Experiment gives CsSbSe2 (P21/c) a density of 4.92 g/cm³ (direct density measurement). r²SCAN+rVV10 gives CsSbSe2 (No. 2) a density of 4.83 g/cc, an energy relative to competing phases of -17 meV/atom and a cohesive energy of 3.09 eV atom⁻¹. DFT (r2SCAN) gives the iron aluminum carbide Fe6Al2C (No. 225) a density of 6.42 g/cc, an energy relative to competing phases of 141 meV/atom, a cohesive energy of 4.78 eV atom⁻¹ and an electronic DOS g(EF) of 0.59 per eV per atom.